## LiMnCl₃ in No. 148
r2SCAN+rVV10 results
elastic stiffness c44: 15.04 GPa
maximum zone-centre phonon frequency ω_max of the modelled cell: 280.6 cm⁻¹
largest on-site spin moment: 4.548 Bohr magnetons
orbital contribution to the magnetic moment of the most magnetic element: 0.001 Bohr magnetons
Poisson's ratio (Voigt–Reuss–Hill average): 0.305
polycrystalline longitudinal sound velocity: 4.635 km/s

## ordered K₀.₈Na₀.₂At in No. 166
PET-MAD-S 1.6 (machine-learned potential) results
elastic stiffness c44: 7.71 GPa
Poisson's ratio (Voigt–Reuss–Hill average): 0.351
polycrystalline longitudinal sound velocity: 1.885 km/s
transverse sound velocity vt of the polycrystalline aggregate: 0.903 km/s
Debye temperature derived from elastic moduli: 83.57 K

## RbMgCrF6 in P312
SevenNet-0 (machine-learned potential) results
elastic stiffness c44: 10.93 GPa
Poisson's ratio (Voigt–Reuss–Hill average): 0.304
polycrystalline longitudinal sound velocity: 4.067 km/s
transverse sound velocity vt of the polycrystalline aggregate: 2.158 km/s
Debye temperature derived from elastic moduli: 279.5 K

## ordered HfTa₂.₅Nb₀.₅C₄ in No. 160
PET-MAD-S 1.6 (machine-learned potential) results
elastic stiffness c44: 203.5 GPa
Poisson's ratio (Voigt–Reuss–Hill average): 0.248

## AgCuGa2Se4 in I-4
hybrid DFT (HSE06) results
elastic stiffness c44: 33.14 GPa
Poisson's ratio (Voigt–Reuss–Hill average): 0.319
polycrystalline longitudinal sound velocity: 4.100 km/s
transverse sound velocity vt of the polycrystalline aggregate: 2.115 km/s
Debye temperature derived from elastic moduli: 245.8 K

## MgBeGe₂P₄ in No. 82
DFT-PBEsol results
elastic stiffness c44: 54.89 GPa
Poisson's ratio (Voigt–Reuss–Hill average): 0.269
polycrystalline longitudinal sound velocity: 6.475 km/s
transverse sound velocity vt of the polycrystalline aggregate: 3.640 km/s
Debye temperature derived from elastic moduli: 447.8 K

## Pd₃Sn₄ in No. 166
SevenNet-0 (machine-learned potential) results
elastic stiffness c44: 17.08 GPa
Poisson's ratio (Voigt–Reuss–Hill average): 0.429
polycrystalline longitudinal sound velocity: 3.411 km/s
transverse sound velocity vt of the polycrystalline aggregate: 1.200 km/s
Debye temperature derived from elastic moduli: 145.3 K

## Ni₃AgAl₂ in No. 123
PET-OMat-S (machine-learned potential) results
elastic stiffness c44: 91.25 GPa
Poisson's ratio (Voigt–Reuss–Hill average): 0.341
polycrystalline longitudinal sound velocity: 5.361 km/s
transverse sound velocity vt of the polycrystalline aggregate: 2.633 km/s
Debye temperature derived from elastic moduli: 377.1 K

## Cr3Ni12Zn in P4/mmm
MACE-MPA-0 (machine-learned potential) results
elastic stiffness c44: 130.2 GPa
Poisson's ratio (Voigt–Reuss–Hill average): 0.271

## Zr₄NiGa in No. 124
MACE-MPA-0 (machine-learned potential) results
elastic stiffness c44: 42.28 GPa
maximum zone-centre phonon frequency ω_max of the modelled cell: 190.4 cm⁻¹
Poisson's ratio (Voigt–Reuss–Hill average): 0.354
polycrystalline longitudinal sound velocity: 4.707 km/s
transverse sound velocity vt of the polycrystalline aggregate: 2.240 km/s
Debye temperature derived from elastic moduli: 278.4 K

## FeCo₄Ni₂ in No. 160
MEAM (force field) results
elastic stiffness c44: 89.02 GPa
Poisson's ratio (Voigt–Reuss–Hill average): 0.319
polycrystalline longitudinal sound velocity: 6.268 km/s
transverse sound velocity vt of the polycrystalline aggregate: 3.234 km/s
Debye temperature derived from elastic moduli: 482.5 K

## InAlPSb in P3m1
DFT-PBEsol results
elastic stiffness c44: 21.65 GPa
Poisson's ratio (Voigt–Reuss–Hill average): 0.302
Vickers hardness (empirical model): 3.935 GPa
polycrystalline longitudinal sound velocity: 4.514 km/s
transverse sound velocity vt of the polycrystalline aggregate: 2.402 km/s
Debye temperature derived from elastic moduli: 266.1 K

## Fe₈Al₃ in No. 166
EAM (force field) results
elastic stiffness c44: 63.32 GPa
Poisson's ratio (Voigt–Reuss–Hill average): 0.287
polycrystalline longitudinal sound velocity: 6.149 km/s
transverse sound velocity vt of the polycrystalline aggregate: 3.361 km/s
Debye temperature derived from elastic moduli: 479.6 K

## CrNi₅ in No. 123
MEAM (force field) results
elastic stiffness c44: 117.3 GPa
Poisson's ratio (Voigt–Reuss–Hill average): 0.307
polycrystalline longitudinal sound velocity: 5.847 km/s
transverse sound velocity vt of the polycrystalline aggregate: 3.087 km/s
Debye temperature derived from elastic moduli: 460.7 K

## β-NaS
SevenNet-0 (machine-learned potential) results
elastic stiffness c44: 10.37 GPa
Poisson's ratio (Voigt–Reuss–Hill average): 0.288
polycrystalline longitudinal sound velocity: 4.271 km/s
transverse sound velocity vt of the polycrystalline aggregate: 2.329 km/s
Debye temperature derived from elastic moduli: 273.0 K

## AuIn₂ in No. 140
PET-MAD-S 1.6 (machine-learned potential) results
elastic stiffness c44: 4.80 GPa
Poisson's ratio (Voigt–Reuss–Hill average): 0.417
polycrystalline longitudinal sound velocity: 2.552 km/s
transverse sound velocity vt of the polycrystalline aggregate: 0.965 km/s
Debye temperature derived from elastic moduli: 115.6 K
expt.: AuIn2 (CaF2 type, Fm-3m): Debye temperature 187 K (calorimetric, extrapolated to 0 K)

## fcc NpH₂
DFT-PBEsol results
remark: not the ground state
elastic stiffness c44: 35.17 GPa
largest on-site spin moment: 2.918 Bohr magnetons
Poisson's ratio (Voigt–Reuss–Hill average): 0.386
polycrystalline longitudinal sound velocity: 2.994 km/s
transverse sound velocity vt of the polycrystalline aggregate: 1.292 km/s
Debye temperature derived from elastic moduli: 193.3 K

## Ir3ZnGa2 in P4/mmm
PET-MAD-S 1.6 (machine-learned potential) results
elastic stiffness c44: 94.20 GPa
Poisson's ratio (Voigt–Reuss–Hill average): 0.301
polycrystalline longitudinal sound velocity: 4.666 km/s
transverse sound velocity vt of the polycrystalline aggregate: 2.488 km/s
Debye temperature derived from elastic moduli: 346.2 K

## Zr3Ti2Ag in P4/mmm
MACE-MPA-0 (machine-learned potential) results
elastic stiffness c44: 55.49 GPa
Poisson's ratio (Voigt–Reuss–Hill average): 0.360
polycrystalline longitudinal sound velocity: 4.676 km/s
transverse sound velocity vt of the polycrystalline aggregate: 2.188 km/s
Debye temperature derived from elastic moduli: 268.8 K

## chalcopyrite ZnSiP2 in I-42d
DFT-PBEsol results
elastic stiffness c44: 71.93 GPa
Poisson's ratio (Voigt–Reuss–Hill average): 0.251
polycrystalline longitudinal sound velocity: 6.960 km/s
transverse sound velocity vt of the polycrystalline aggregate: 4.013 km/s
Debye temperature derived from elastic moduli: 499.5 K
expt.: Debye temperature 445 K (chalcopyrite, calorimetric, 0 K value, low-temperature specific heat)

## LaInSe₂ in No. 166
DFT (r2SCAN) results
elastic stiffness c44: 20.14 GPa
Poisson's ratio (Voigt–Reuss–Hill average): 0.282
polycrystalline longitudinal sound velocity: 3.402 km/s
transverse sound velocity vt of the polycrystalline aggregate: 1.876 km/s
Debye temperature derived from elastic moduli: 196.2 K

## ordered LaSe₀.₈S₀.₂ in No. 139
PET-OMAD-S (machine-learned potential) results
elastic stiffness c44: 3.78 GPa
Poisson's ratio (Voigt–Reuss–Hill average): 0.392
polycrystalline longitudinal sound velocity: 4.019 km/s
transverse sound velocity vt of the polycrystalline aggregate: 1.695 km/s
Debye temperature derived from elastic moduli: 190.9 K

## CoPt7 in Fm-3m
DFT-PBEsol results
elastic stiffness c44: 110.5 GPa
largest on-site spin moment: 2.071 Bohr magnetons
enthalpy of mixing ΔH_mix with respect to pure Fm3̄m cobalt and Fm3̄m platinum: -26.72 meV atom⁻¹
Poisson's ratio (Voigt–Reuss–Hill average): 0.351
polycrystalline longitudinal sound velocity: 4.446 km/s
transverse sound velocity vt of the polycrystalline aggregate: 2.128 km/s

## Au₂Ga₂Sb in No. 194
PET-OMat-S (machine-learned potential) results
elastic stiffness c44: 16.71 GPa
Poisson's ratio (Voigt–Reuss–Hill average): 0.397
polycrystalline longitudinal sound velocity: 3.085 km/s
transverse sound velocity vt of the polycrystalline aggregate: 1.275 km/s
Debye temperature derived from elastic moduli: 154.2 K

## BaSrO2 in P4/mmm
hybrid DFT (HSE06) results
elastic stiffness c44: 45.02 GPa
Poisson's ratio (Voigt–Reuss–Hill average): 0.266
polycrystalline longitudinal sound velocity: 5.090 km/s
transverse sound velocity vt of the polycrystalline aggregate: 2.875 km/s
Debye temperature derived from elastic moduli: 355.1 K

## CoNi₂Al₂ in No. 139
DFT-PBEsol results
elastic stiffness c44: 142.8 GPa
Poisson's ratio (Voigt–Reuss–Hill average): 0.287
polycrystalline longitudinal sound velocity: 6.823 km/s
transverse sound velocity vt of the polycrystalline aggregate: 3.729 km/s
Debye temperature derived from elastic moduli: 552.8 K

## SbScO3 in R3m
SevenNet-l3i5+D3(BJ) (machine-learned potential) results
elastic stiffness c44: 23.47 GPa
Poisson's ratio (Voigt–Reuss–Hill average): 0.327
polycrystalline longitudinal sound velocity: 5.156 km/s
transverse sound velocity vt of the polycrystalline aggregate: 2.616 km/s
Debye temperature derived from elastic moduli: 356.0 K

## SrCuO₆I in No. 149
DFT-PBEsol results
elastic stiffness c44: 40.94 GPa
largest on-site spin moment: 0.916 Bohr magnetons
Poisson's ratio (Voigt–Reuss–Hill average): 0.297
polycrystalline longitudinal sound velocity: 5.471 km/s
transverse sound velocity vt of the polycrystalline aggregate: 2.938 km/s
Debye temperature derived from elastic moduli: 409.3 K

## CaNiPd₃Ga₆ in No. 187
PET-OMat-S (machine-learned potential) results
elastic stiffness c44: 37.36 GPa
maximum zone-centre phonon frequency ω_max of the modelled cell: 198.7 cm⁻¹
energy of mixing ΔE_mix (reference states: CaPd₄Ga₆ and CaNi₄Ga₆, both in space group P6̄m2): -12.55 meV atom⁻¹
Poisson's ratio (Voigt–Reuss–Hill average): 0.387
polycrystalline longitudinal sound velocity: 4.154 km/s
transverse sound velocity vt of the polycrystalline aggregate: 1.786 km/s

## Sn4GeSe5 in I4
DFT-PBEsol results
elastic stiffness c44: 8.18 GPa
Poisson's ratio (Voigt–Reuss–Hill average): 0.294

## KHBr₂ in No. 140
DFT (r2SCAN) results
elastic stiffness c44: 5.74 GPa
Poisson's ratio (Voigt–Reuss–Hill average): 0.264
polycrystalline longitudinal sound velocity: 2.857 km/s
transverse sound velocity vt of the polycrystalline aggregate: 1.619 km/s
Debye temperature derived from elastic moduli: 177.2 K

## Rh₃Cu₄ in No. 139
SevenNet-0 (machine-learned potential) results
elastic stiffness c44: 56.58 GPa
Poisson's ratio (Voigt–Reuss–Hill average): 0.393